{"formula": "amorphous InGaZnO4 (cooled at 3 K/ps)", "case": "O atom (bonded to 2 In and 2 Ga at 1.92 to 2.37 Å), defect-free, quenched sample 6", "xc": "r²SCAN", "remark": "such values missed their lab check; a learned potential made the glass", "nuclear quadrupole coupling constant C_Q of ¹⁷O [MHz]": -2.16, "asymmetry parameter of the nuclear quadrupole interaction": 0.26}
{"formula": "compacted SiO2 glass", "case": "reaction Si-O + NH3 → Si-NH2 + H-O of one molecule with one Si-O bond, at one 1.62 Å bond picked as typical, with the attacked Si bonded to 4 O, and the leaving O to 2 Si at an angle of 137° to the bond, at the transition state", "xc": "r2SCAN+rVV10", "remark": "the glass is a bond-switching model; the attacked bond doesn't fully break", "imaginary vibrational frequency with the remaining glass atoms frozen [cm-1]": 378, "Si···O separation of the attacked centre and the leaving atom [Å]": 2.39, "Si···N separation of the attacked centre and the guest molecule's N [Å]": 1.79, "distance between the attacking molecule's nitrogen and the transferring hydrogen [Å]": 1.29, "distance between the leaving O and the transferred H [Å]": 1.15}
{"formula": "Si(100)-(2×1)-H phase with all dimers doubly occupied as H–Si–Si–H", "case": "band of the bend of BH bonded to B and Si (mixed with the torsion of BH2 bonded to B; wag of BH2 bonded to B; the lower in wavenumber of 2 such; one mode per cell) at the reacting site after the step Si-H* + B2H6 → Si-B2H5* + H2, 1.2 nm² cell", "xc": "r2SCAN+rVV10", "remark": "the product may have lower forms", "relative weight of the specified vibration in the band [%]": 44}
{"formula": "decomposition of Al(CH3)2Cl* to Al(CH3)2* + Cl* over Al/Ir-terminated IrAl(110) in the presence of preadsorbed atomic fluorine (9.8 atoms/nm²)", "case": "1.02 nm² cell", "xc": "RPBE//rev-vdW-DF2", "remark": "the surface itself rearranges; the layer rearranges into a higher form than its reference, and a lower one may exist; an adsorbed state may be short-lived; it may split as it lands; the layer has a lower arrangement that the search missed; the saddle has no imaginary mode on a rigid slab; the search may have missed a lower arrangement of the layer; may include a further rebuilding of the surface", "forward activation barrier from the adsorbed reactant [eV]": 0.06}
{"formula": "reaction Rh(acac)(cod)* → Rh(CH3C(O)CHC(CH2)O)(cod)* + H* on Rh(111) precovered with 23.5 B per nm²", "case": "1.57 nm² cell, acac: acetylacetonate, cod: 1,5-cyclooctadiene", "xc": "RPBE//rev-vdW-DF2", "remark": "the layer has a lower arrangement that the search missed; the surface itself rearranges; the search may have missed a lower arrangement of the layer", "transition-state energy relative to the gas-phase reactant [eV]": 1.17}
{"formula": "2×1-reconstructed Ge(100) slab with both atoms of every dimer singly H-terminated", "case": "C atom (in C6H14N; bonded to H, N and 2 C; one of 2 alike) of the adsorbed product of the step Ge-H* + SiH3(NiPr2) → Ge-NiPr2* + SiH4, coverage 0.78 per nm²", "xc": "PBEsol ΔSCF on r2SCAN+rVV10 geometries", "remark": "not checked against measurements; the product may have lower forms", "core-level C 1s binding-energy shift (relative to C bonded to H, N and 2 C in gaseous SiH3(NiPr2)) [eV]": -1.23}
{"formula": "added fluorine atom in amorphous Ti42C17N41", "case": "in one cell, at the most stable site, with nearby atoms Ti 2.06, Ti 2.10, Ti 2.20 Å away, without zero-point energy", "xc": "RPBE on rescaled r2SCAN geometries", "remark": "not checked against measurements; a site's energy may be too low, if the glass itself settled; a cell of the glass isn't fully settled; a most stable site has a host atom moved to another place, and a lower one may have been missed; a learned potential made the glass", "ΔE_sol per atom from F2(g) at the lowest-energy site [eV]": -3.89}
{"formula": "4H-SiC", "sg": "P63mc", "case": "vanadium (V, which isn't a vacancy) on Si's site next to a vacancy of Si, on the hexagonal site of Si and the quasi-cubic site of Si, net spin 1 μB at charge 0 and 2 μB at charge -1", "xc": "HSE06", "remark": "the same atoms are lower as another defect; the spin is unsure; may be a broken-symmetry spin state", "(0/-) level relative to the valence band maximum [eV]": 1.55, "(0/-) level's depth below the conduction band minimum [eV]": 1.59}
{"formula": "Ga2O3 in the amorphous state", "case": "Ga atom (bonded to 5 O; 3.08 Å from the defect) at an O vacancy (charge +2; the missing O was bonded to 3 Ga; nearest metals Ga at 1.7 Å, Ga at 2.1 Å, Ga at 2.8 Å, Ga at 3.1 Å and Ga at 3.6 Å)", "xc": "r²SCAN", "remark": "not checked against measurements; a learned potential made the glass; includes a lasting rearrangement of the glass; without the cell's charged background, about 0.2 eV higher per unit of positive charge; with the core hole its sign may differ", "Ga 1s BE shift (initial state only) vs. mean Ga BE of the defect-free film [eV]": 0.34, "defect-induced initial-state shift in the Ga 1s binding energy of the same atom [eV]": 0.28}
{"formula": "unsaturated Si bond on an Si atom bonded to one Ge, one O and one Si near the interface of HfO2/SiO2 on Si0.5Ge0.5(001) with the in-plane lattice constant of Si", "case": "0.4 Å into the Si0.5Ge0.5 from interface 4, the lower (001) face of Si0.5Ge0.5 against SiO2, total charge 0, reaction: among the atoms of Si• + HF, a step that breaks Hf-F and forms Si-F", "xc": "r²SCAN", "remark": "one path at one site in one model; a more direct path may be much lower; the reactants have a lower arrangement; not checked against measurements", "forward barrier height [eV]": 1.63}
{"formula": "bond cleavage in AlH(CH3)2* yielding Al(CH3)2* and H* on the Al/Rh-terminated (110) facet of RhAl decorated with Rh adatoms at 15.8 nm⁻²", "case": "1.01 nm² cell", "xc": "RPBE//rev-vdW-DF2", "remark": "the top lies below the separated reactants or products", "transition-state energy relative to the gas-phase reactant [eV]": -2.18}
{"formula": "amorphous 3:2:1 indium-gallium-zinc oxide", "case": "O atom (neighbours Ga at 1.87 Å (which has 5 O), In at 2.22 Å (6 O), In at 2.24 Å (5 O), In at 2.28 Å (5 O); 2.54 Å from the defect) at interstitial H (charge -1; as H on metal; nearest metals In at 1.8 Å, Ga at 2.4 Å, Ga at 2.9 Å, In at 2.9 Å and Zn at 3.0 Å)", "xc": "HSE06 on r2SCAN geometries", "remark": "such values missed their lab check; a learned potential made the glass; usually not the lowest form at this charge", "nuclear quadrupole coupling constant C_Q of ¹⁷O [MHz]": 1.59, "asymmetry parameter of the nuclear quadrupole interaction": 0.53}
{"formula": "amorphous 1:3:6 indium-gallium-zinc oxide", "case": "Zn atom (with a share of the trapped electrons; neighbours O at 1.94, 1.99 and 2.01 Å; nearest metal In at 2.61 Å; 2.53 Å from the defect) at an O vacancy holding one H (charge -1; as H on metal; the missing O was bonded to 1 Ga and 2 Zn; nearest metals Ga at 1.8 Å, Zn at 1.9 Å, Zn at 2.5 Å, Ga at 2.9 Å and Zn at 3.4 Å)", "xc": "LAK on r2SCAN geometries", "remark": "such values missed their lab check; a learned potential made the glass; it may ionize in a larger cell; metals trap two of the electrons, and in HSE06 such forms are almost never as stable as charge +1", "zinc-67 quadrupolar coupling C_Q [MHz]": -18.8, "asymmetry parameter of the nuclear quadrupole interaction": 0.69}
{"formula": "reaction Al(N(CH3)2)3* → Al(N(CH3)2)2* + N(CH3)2* on Al-terminated θ-CuAl2(001) precovered with 3.3 (Cp) per nm²", "case": "1.83 nm² cell", "xc": "harmonic transition-state theory on rev-vdW-DF2", "remark": "this method missed its lab check on clean surfaces' barriers; the surface itself rearranges; the layer rearranges into a higher form than its reference, and a lower one may exist; the search may have missed a lower arrangement of the layer; may be too fast, as any rise to the separated fragments isn't counted", "log10 k_fwd (s⁻¹) at 200 °C": -6.9, "log10 k_fwd (s⁻¹) at 300 °C": -3.8, "log10 k_fwd (s⁻¹) at 400 °C": -1.6, "log10 of the reactive sticking coefficient at 300 °C, neglecting site blocking by the layer": -13.5}
{"formula": "V2AlC", "sg": "P63/mmc, hexagonal", "case": "Ga_Al", "xc": "optB86b-vdW on r2SCAN geometries", "remark": "not checked against measurements", "dissolution energy of Ga with elemental bulk Ga and Al as reference states [eV]": 0.00}
{"formula": "substitutional tin on an titanium site in a-TiB2", "case": "mean over sites", "xc": "r²SCAN", "remark": "not checked against measurements; a learned potential made the glass; other atoms move most in some hops; some hops end in hardly any well; sites were chosen for an easy hop of the host's atom", "E_m into a neighbouring V_Ti [eV]": 1.02}
{"formula": "pre-reactive complex in the gas-phase reaction of ZrF4 with HN(CH3)2 forming Zr(N(CH3)2)F3 and HF", "case": "singlet", "xc": "ωB97X-D3(BJ)", "r(H–F) for the bond made in the reaction [Å]": 2.86, "MBO(H–F) for the bond formed during the reaction": 0.00}
{"formula": "amorphous HfO2 with 6.7 OH per nm²", "case": "surface O atom (bonded to 3 Hf, and to Al of the adsorbate; 2.5 Å below the adsorbate-free surface's top heavy atom) beside intact adsorbed AlHMe2, coverage 0.84 per nm²", "xc": "HSE06 ΔSCF on r2SCAN+rVV10 geometries", "remark": "its lab check passed, but had no case like this; one small patch, and a learned potential made the glass", "O 1s binding energy (referenced to the vacuum level of the adsorbate-free surface, calibrated to one measured line) [eV]": 535.09, "O 1s BE shift from the substrate signal [eV]": 0.75}
{"formula": "diamond (Fd-3m structure) in which indium substitutes for 1.56% of the carbon atoms (2.8×10²¹ impurities per cubic centimeter)", "case": "periodic array of neutral dopants, at the undoped r2SCAN lattice, no spin-orbit coupling", "xc": "HSE06 on r2SCAN geometries", "remark": "not checked against measurements", "dopant-induced shift of the lowest split conduction-band-edge level in the minority spin channel [eV]": 0.013, "spectral wt. (lowest CB-edge sublevel, minority spin) [%]": 45, "doping-induced shift of the second-lowest level of the split conduction band edge (minority spin) [eV]": 0.101, "spectral weight of the second-lowest minority-spin level derived from the conduction-band edge [%]": 44}
{"formula": "reaction Ir(cyclo[CCHCHCHCH])* → Ir* + cyclo[CCHCHCHCH]* on Si-terminated IrSi(011) (axes b < a < c) precovered with 15.3 Si per nm²", "case": "1.57 nm² cell", "xc": "harmonic transition-state theory on rev-vdW-DF2", "remark": "this method missed its lab check on clean surfaces' barriers; an adsorbed state may be short-lived; the saddle has no imaginary mode on a rigid slab; the layer is metastable", "log10 k_fwd (s⁻¹) at 200 °C": 2.1, "log10 k_fwd (s⁻¹) at 300 °C": 4.1, "log10 k_fwd (s⁻¹) at 400 °C": 5.4}
{"formula": "clean Ir(111) surface", "case": "band of the twist of CH2 bonded to C and Ir (mixed with the bend of CH bonded to two C, Ir and Pt; one mode per cell) at the reacting site after the step Pt(MeCp)Me3 → C9H15Pt* + H* (Pt(MeCp)Me3 dissociates at a C-H bond of the ring's methyl), 1.0 nm² cell", "xc": "rev-vdW-DF2", "remark": "not checked against measurements; the product may have lower forms", "infrared intensity per cell for polarization perpendicular to the surface [km/mol]": 0.0}
{"formula": "MgZnO2", "sg": "Pmc21, orthorhombic", "case": "Mn_Mg, an ordered alloy", "xc": "r²SCAN", "nearest-neighbour Mn–O distance, charge state +3 [Å]": 1.72, "off-center displacement of Mn (charge state +3) [Å]": 0.01, "nearest-neighbour Mn–O distance, charge state +2 [Å]": 1.79, "off-center displacement of Mn (charge state +2) [Å]": 0.05, "nearest-neighbour Mn–O distance, charge state +1 [Å]": 1.89, "off-center displacement of Mn (charge state +1) [Å]": 0.06}
{"formula": "substitutional iridium on an titanium site in a-Ti42C17N41", "case": "mean over sites", "xc": "PBEsol on r2SCAN geometries", "remark": "not checked against measurements; a learned potential made the glass; only 2 sites gave a value; sites were chosen for an easy hop of the host's atom", "energy gained on bringing a Ti vacancy from far away to a neighbouring site [eV]": -0.37, "vacancy-hop activation energy relative to Ti self-diffusion (migration barrier difference minus binding energy) [eV]": 0.08}
{"formula": "1L-MoS2", "case": "one impact of a neutral 25 eV Ar atom, incident along the normal, aimed at a point 0.1 Å from the highest atom, which is S, on a line that passes 0.10 Å from S at the top and 1.73 Å from Mo 1.6 Å below the top, slab at 0 K, at the moment of the greatest force on the projectile", "xc": "r2SCAN+rVV10 on r2SCAN geometries", "remark": "not checked against measurements; one trajectory, not a mean", "E_pot − E_pot(slab at rest, projectile at ∞) [eV]": 12.31}
{"formula": "gaseous Cr(C6H6)(CO)2⁻", "case": "doublet, anion of: (benzene)dicarbonylchromium", "xc": "ωB97X-D3(BJ)", "Hirshfeld charge on Cr [e]": 0.19, "Hirshfeld charge on the benzene ligand [e]": -0.48, "Hirshfeld charge on each CO ligand [e]": -0.35, "Hirshfeld N_α − N_β for the Cr atom": 0.90, "Hirshfeld spin population on the benzene ligand": 0.05, "Hirshfeld spin population on each CO ligand": 0.03}
{"formula": "diamond(100)-(2×1), with one H on each dimer atom, after replacing 7.9 H per nm² by Br", "case": "1.01 nm² cell", "xc": "rev-vdW-DF2//r2SCAN+rVV10", "remark": "r2SCAN+rVV10 missed its lab check on level shifts", "shift of the vacuum level from the unmodified surface, relative to the potential deep in the slab [eV]": 1.89}
{"formula": "the gas-phase oxidative addition IrCl3 + CH3CH2I → Ir(C2H5)Cl3I", "xc": "CCSD(T)//ωB97X-D3(BJ)", "remark": "the same calculation in ωB97M-V missed its lab check on transition metals' reaction enthalpies; strong spin-orbit coupling is left out; the path may end in a higher isomer of the product", "ΔH of reaction at 298 K [kJ mol⁻¹]": -108.7}
{"formula": "monoclinic ZrO2", "sg": "P21/c, monoclinic", "case": "Nb_Zr–Si_Zr pair, charge 0, spin 1/2, about C1 symmetry, nucleus: Nb with 7 O at 2.00 to 2.51 Å, part of the defect and with the most spin", "xc": "PBEsol on HSE06 geometries", "spin-up minus spin-down electron count in the atom's Voronoi cell [electrons]": 0.631}
{"formula": "Ge-Ge bond of the germanium cluster model Ge(GeH3)3-GeH3 undergoing oxidation by peroxyacetic acid plus HF in aqueous solution", "case": "3 further explicit waters, etchant at 1 mol/L, its parts already together, one-step oxidation", "xc": "r2SCAN-D4/SMD//B3LYP-D4", "remark": "this method missed its lab check; the change with temperature is unreliable; B3LYP-D4 and ωB97M-V disagree, so the saddle may be misplaced; ωB97M-V's barriers for Ge and SiGe are far above those from measured etch rates", "common logarithm of the transition-state theory (TST) rate per bond per second with 1 molar pre-associated etchant at 80 °C": -3.2}
{"formula": "clean Co(0001) surface", "case": "band of the skeletal bend at C bonded to two C, Co and N (mixed with the Co-C stretch of C bonded to two C, Co and N; the highest in wavenumber of 3 such; one mode per cell) at the reacting site after the step aniline → NHPh* + H* (aniline dissociates at a bond to H), 0.8 nm² cell", "xc": "rev-vdW-DF2", "remark": "such values missed their lab check in r2SCAN+rVV10; the product may have lower forms", "harmonic vibrational frequency [cm-1]": 623}
{"formula": "Ga dangling bond (backed by three N) with added SH near the interface of HfO2 on GaN(0001)", "case": "0.7 Å into the GaN from interface 1, the Ga face, (0001), of GaN against HfO2", "xc": "HSE06", "remark": "one site in one model; its depth differs with its charge; this method missed its lab check", "isotropic S-33 hyperfine coupling constant of the atom with the largest spin density, charge state +1 [MHz]": 47.9}
{"formula": "amorphous oxide of In and Ga in the atomic ratio 2:1", "case": "O atom (neighbours Ga at 1.79 Å (which has 4 O), In at 2.10 Å (6 O), In at 2.13 Å (6 O)), defect-free, quenched sample 3, 1 eV broadening, energy scale calibrated to ZnO's measured peak", "xc": "r2SCAN with a full core hole", "remark": "not checked against measurements; a learned potential made the glass", "O K-edge absorption cross section at the 1st of 3 peaks [Mb]": 0.87, "O K-edge absorption cross section at the 2nd of 3 peaks [Mb]": 1.03, "O K-edge NEXAFS cross section at the 3rd of 3 maxima [Mb]": 0.36}